{"compound": "Ta2FeCoRh2Zn2", "space_group": "P-4m2", "method": "r2SCAN meta-GGA", "number of electrons in occupied 4d states per Rh atom": 8.4, "occupied Rh 4d band centre relative to EF [eV]": -3.36, "number of electrons in occupied 3d states per Zn atom": 9.9, "occupied Zn 3d band centre relative to EF [eV]": -7.22}
{"compound": "monoclinic Bi2 Ga1 Mg3", "space_group": "C2/m", "method": "r²SCAN+rVV10", "number of electrons in occupied 4s states per Ga atom": 1.7, "occupied Ga 4s band centre relative to EF [eV]": -5.42, "number of electrons in occupied 4p states per Ga atom": 2.5, "number of electrons in occupied 6s states per Bi atom": 1.9, "occupied Bi 6s band centre relative to EF [eV]": -11.01, "number of electrons in occupied 6p states per Bi atom": 4.3}
{"compound": "V3As2", "space_group": "P4/m", "method": "r2SCAN meta-GGA", "number of electrons in occupied 3d states per V atom": 4.0, "occupied V 3d band centre relative to EF [eV]": -1.89, "number of electrons in occupied 4s states per As atom": 1.6, "occupied As 4s band centre relative to EF [eV]": -12.00, "number of electrons in occupied 4p states per As atom": 3.8, "occupied As 4p band centre relative to EF [eV]": -4.18}
{"compound": "Pd2Pt5Sn", "space_group": "Pbam", "method": "r2SCAN meta-GGA", "number of electrons in occupied 5p states per Sn atom": 2.5, "occupied Sn 5p band centre relative to EF [eV]": -4.95}
{"compound": "monoclinic Ir2 Sc3 Si4", "space_group": "C2/m", "method": "r2SCAN meta-GGA", "number of electrons in occupied 3d states per Sc atom": 1.9, "occupied Sc 3d band centre relative to EF [eV]": -2.43, "number of electrons in occupied 5d states per Ir atom": 8.1, "occupied Ir 5d band centre relative to EF [eV]": -3.86, "number of electrons in occupied 3p states per Si atom": 3.0, "occupied Si 3p band centre relative to EF [eV]": -4.07}
{"compound": "orthorhombic As1 Be5 Rh6", "space_group": "Cmmm", "method": "r2SCAN meta-GGA", "number of electrons in occupied 4d states per Rh atom": 8.3, "occupied Rh 4d band centre relative to EF [eV]": -2.90, "number of electrons in occupied 4s states per As atom": 1.3, "occupied As 4s band centre relative to EF [eV]": -13.28, "number of electrons in occupied 4p states per As atom": 3.1, "occupied As 4p band centre relative to EF [eV]": -6.03}
{"compound": "hexagonal La4 O13 Si3 Sr1", "space_group": "P63", "method": "r2SCAN meta-GGA", "number of electrons in occupied 5d states per La atom": 1.1, "occupied La 5d band centre relative to the VBM [eV]": -2.46, "number of electrons in occupied 4f states per La atom": 0.2, "occupied La 4f band centre relative to the VBM [eV]": -1.50, "number of electrons in occupied 3p states per Si atom": 0.9, "occupied Si 3p band centre relative to the VBM [eV]": -3.78}
{"compound": "Pa2N2Po", "space_group": "I4/mmm", "method": "r2SCAN meta-GGA", "number of electrons in occupied 6p states per Po atom": 4.2, "occupied Po 6p band centre relative to EF [eV]": -3.52}
{"compound": "hexagonal In1 N1 Zr2", "space_group": "P63/mmc", "method": "r2SCAN meta-GGA", "number of electrons in occupied 2p states per N atom": 4.0, "occupied N 2p band centre relative to EF [eV]": -5.41}
{"compound": "tetragonal Ag1 Mn1 Zr6", "space_group": "I4/mmm", "method": "r2SCAN meta-GGA", "number of electrons in occupied 4d states per Zr atom": 3.2, "occupied Zr 4d band centre relative to EF [eV]": -1.42, "number of electrons in occupied 3d states per Mn atom": 5.6, "occupied Mn 3d band centre relative to EF [eV]": -2.60, "number of electrons in occupied 4d states per Ag atom": 9.7, "occupied Ag 4d band centre relative to EF [eV]": -5.57}
{"compound": "rhombohedral Ca3 F3 S1", "space_group": "R-3", "method": "r2SCAN meta-GGA", "number of electrons in occupied 3p states per S atom": 5.4, "occupied S 3p band centre relative to the VBM [eV]": -3.90, "number of electrons in occupied 2p states per F atom": 5.8, "occupied F 2p band centre relative to the VBM [eV]": -7.49}
{"compound": "Zr6CoSi2", "space_group": "P-62m", "method": "r2SCAN meta-GGA", "number of electrons in occupied 4d states per Zr atom": 3.1, "occupied Zr 4d band centre relative to EF [eV]": -1.62, "number of electrons in occupied 3d states per Co atom": 7.9, "occupied Co 3d band centre relative to EF [eV]": -1.99, "number of electrons in occupied 3p states per Si atom": 3.0, "occupied Si 3p band centre relative to EF [eV]": -2.57}
{"compound": "rhombohedral F8 Li3 Na3 Zn1", "space_group": "R-3m", "method": "r2SCAN meta-GGA", "number of electrons in occupied 3d states per Zn atom": 10, "occupied Zn 3d band centre relative to the VBM [eV]": -2.82, "number of electrons in occupied 2p states per F atom": 5.8, "occupied F 2p band centre relative to the VBM [eV]": -2.12}
{"compound": "trigonal Al1 C1 Mn1 V1", "space_group": "P-3m1", "method": "r2SCAN meta-GGA", "number of electrons in occupied 3d states per V atom": 3.9, "occupied V 3d band centre relative to EF [eV]": -2.62, "number of electrons in occupied 3d states per Mn atom": 5.6, "occupied Mn 3d band centre relative to EF [eV]": -2.88, "number of electrons in occupied 3p states per Al atom": 2.4, "occupied Al 3p band centre relative to EF [eV]": -3.67}
{"compound": "chantalite (CaAl2SiO4(OH)4)", "method": "r2SCAN meta-GGA", "number of electrons in occupied 2p states per O atom": 5.2, "occupied O 2p band centre relative to the VBM [eV]": -2.65}
{"compound": "rhombohedral Ru3 S8", "space_group": "R-3", "method": "r2SCAN meta-GGA", "number of electrons in occupied 4d states per Ru atom": 7.0, "occupied Ru 4d band centre relative to EF [eV]": -2.55, "number of electrons in occupied 3p states per S atom": 4.2, "occupied S 3p band centre relative to EF [eV]": -4.52}
{"compound": "cubic Cl6 Cs2 Er1 Na1", "space_group": "Fm-3m", "method": "r²SCAN+rVV10", "number of electrons in occupied 5p states per Cs atom": 6.0, "occupied Cs 5p band centre relative to the VBM [eV]": -5.79, "number of electrons in occupied 5d states per Er atom": 1.7, "number of electrons in occupied 3p states per Cl atom": 5.6, "occupied Cl 3p band centre relative to the VBM [eV]": -1.02}
{"compound": "orthorhombic Cl1 F1 O1 Pb2", "space_group": "Cmme", "method": "r2SCAN meta-GGA", "number of electrons in occupied 6s states per Pb atom": 1.8, "occupied Pb 6s band centre relative to the VBM [eV]": -5.37, "number of electrons in occupied 6p states per Pb atom": 1.0, "occupied Pb 6p band centre relative to the VBM [eV]": -2.60, "number of electrons in occupied 2p states per O atom": 4.9, "occupied O 2p band centre relative to the VBM [eV]": -1.90}
{"compound": "Cd5(BO3)3F", "space_group": "Cm", "method": "r2SCAN meta-GGA", "number of electrons in occupied 2p states per F atom": 5.8, "occupied F 2p band centre relative to the VBM [eV]": -3.86}
{"compound": "rhombohedral Li3 Pu3 S8 Sn1", "space_group": "R-3m", "method": "r2SCAN meta-GGA", "number of electrons in occupied 3p states per S atom": 4.7, "occupied S 3p band centre relative to EF [eV]": -3.07}
{"compound": "cubic Co1 Fe1 V1 Zn1", "space_group": "F-43m", "method": "r2SCAN meta-GGA", "number of electrons in occupied 3d states per V atom": 4.1, "occupied V 3d band centre relative to EF [eV]": -1.91, "number of electrons in occupied 3d states per Fe atom": 6.9, "occupied Fe 3d band centre relative to EF [eV]": -2.17, "number of electrons in occupied 3d states per Co atom": 7.9, "occupied Co 3d band centre relative to EF [eV]": -2.33}
{"compound": "monoclinic Bi1 S3 Sb1", "space_group": "C2/m", "method": "r²SCAN+rVV10", "number of electrons in occupied 3p states per S atom": 4.6, "occupied S 3p band centre relative to the VBM [eV]": -2.74}
{"compound": "hexagonal Ge2 Pd1 Sn3 Y3", "space_group": "P-62m", "method": "r2SCAN meta-GGA", "number of electrons in occupied 4d states per Y atom": 2.1, "occupied Y 4d band centre relative to EF [eV]": -2.65, "number of electrons in occupied 4d states per Pd atom": 9.3, "occupied Pd 4d band centre relative to EF [eV]": -3.82, "number of electrons in occupied 5s states per Sn atom": 1.4, "occupied Sn 5s band centre relative to EF [eV]": -7.58}
{"compound": "monoclinic Ge1 Hf4 Sb7", "space_group": "Pm", "method": "r2SCAN meta-GGA", "number of electrons in occupied 5d states per Hf atom": 3.2, "occupied Hf 5d band centre relative to EF [eV]": -2.63, "number of electrons in occupied 4s states per Ge atom": 1.5, "occupied Ge 4s band centre relative to EF [eV]": -8.41, "number of electrons in occupied 4p states per Ge atom": 2.8, "occupied Ge 4p band centre relative to EF [eV]": -3.40}